First-principles data

- Li1 Mn1 Te2 (P-3m1, #164): r2SCAN meta-GGA formation energy from the elements -0.71 eV/atom